{"formula": "CTe2", "sg": "Cmce, No. 64", "case": "P = 4 GPa", "xc": "r2SCAN+D4", "electronic DOS in a window of about ±0.2 eV centered on the Fermi energy [states/eV per atom]": 0.127}
{"formula": "CoReS4", "sg": "Cmmm, No. 65", "xc": "LDA+U", "electronic DOS in a window of about ±0.2 eV centered on the Fermi energy [states/eV per atom]": 0.769}
{"formula": "Cu7Cd", "sg": "Fm-3m", "case": "-0.75% uniaxial strain along [001]", "xc": "r²SCAN", "electronic DOS in a window of about ±0.2 eV centered on the Fermi energy [states/eV per atom]": 0.299, "E_strained − E_unstrained [meV/atom]": 0.156, "uniaxial stress (+ tensile, − compressive) [GPa]": -0.476}
{"formula": "Au3In2", "sg": "Fddd, No. 70", "xc": "r²SCAN", "electronic DOS in a window of about ±0.2 eV centered on the Fermi energy [states/eV per atom]": 0.291, "energy per atom referenced to the P-3m1 structure [meV/atom]": 65.74}
{"formula": "AgIn2KO2", "sg": "Cm, No. 8", "xc": "GGA-PBEsol", "electronic DOS in a window of about ±0.2 eV centered on the Fermi energy [states/eV per atom]": 0.274}
{"formula": "CuGeLa", "sg": "P-6m2, No. 187", "xc": "SCAN", "electronic DOS in a window of about ±0.2 eV centered on the Fermi energy [states/eV per atom]": 0.612, "average Fermi velocity [10⁵ m/s]": 2.536}
{"formula": "PtRh2Sc3", "sg": "P4/mmm, No. 123", "case": "biaxially strained by -3% in the (001) plane, cell otherwise fixed", "xc": "LDA (VWN)", "remark": "doubtful: the k-mesh, or the interpolation on it, may be too coarse", "electronic DOS in a window of about ±0.2 eV centered on the Fermi energy [states/eV per atom]": 0.432}
{"formula": "AgAl4", "sg": "R-3m, No. 166", "xc": "r²SCAN", "electronic DOS in a window of about ±0.2 eV centered on the Fermi energy [states/eV per atom]": 0.298}